DFT results

a-SiOₓ, x = 1.5, with a single Ca interstitial, net charge +2, mean of per-cell minimum-energy sites; DFT (r2SCAN) (remark: this method missed its lab check; the glass is a bond-switching model); distance from Ca to its nearest atom 2.38 Å
interstitial Ca in amorphous InGaZnO4, net charge +2, mean of per-cell minimum-energy sites; DFT (r2SCAN) (remark: this method missed its lab check; a learned potential made the glass); distance from Ca to its nearest atom 2.25 Å
ordinary-density a-SiO2 from a bond-switching model, with one extra Ca atom, net charge +2, mean of per-cell minimum-energy sites; DFT (r2SCAN) (remark: this method missed its lab check; the glass is a bond-switching model); distance from Ca to its nearest atom 2.37 Å
an extra Ca atom in amorphous sp²-bonded BN, charge +2, mean over cells' lowest sites; DFT (r2SCAN) (remark: this method missed its lab check; the glass is a bond-switching model); distance from Ca to its nearest atom 2.36 Å